Computed values

* monoclinic Pb3Sn2Se2Te3 (C2/m, no. 12): LDA (remark: doubtful: it includes the strain energy of another functional's geometry) ΔHf -0.4 eV per atom
* rhombohedral Cs4BeAsP (R3m, no. 160): HSE06 ΔHf -0.4 eV per atom